Task: estimate the r2SCAN+rVV10 result for triclinic PdS2 [P-1, triclinic].
Answer: elastic shear modulus 26 GPa and Young modulus 66 GPa

Task: estimate the DFT (r2SCAN) result for triclinic Zn4Ti3Ge3O16 [P1, triclinic].
Answer: elastic shear modulus 76.7 GPa and Young modulus 200 GPa

Task: estimate the DFT (r2SCAN) result for tetragonal CaCo2Pt10Sn3 [P4/mmm, tetragonal].
Answer: elastic shear modulus 68 GPa and Young modulus 181 GPa

Task: estimate the DFT (r2SCAN) result for orthorhombic Ta3B4 [Immm, orthorhombic].
Answer: elastic shear modulus 225 GPa and Young modulus 542 GPa

Q: What does r2SCAN+rVV10 give for Rb2Ti3InBi4 [R-3m]?
A: The elastic shear modulus is 9 GPa and the Young modulus is 25 GPa.

Task: estimate the DFT (r2SCAN) result for triclinic CaSiF6 [P-1, triclinic].
Answer: elastic shear modulus 22 GPa and Young modulus 58 GPa

Q: What does DFT (r2SCAN) give for orthorhombic SnGeO4 [Cmmm, orthorhombic]?
A: The elastic shear modulus is 118 GPa and the Young modulus is 302 GPa.

Task: estimate the r2SCAN+rVV10 result for triclinic Zn3AsTe2 [P1, triclinic].
Answer: elastic shear modulus 27 GPa and Young modulus 69 GPa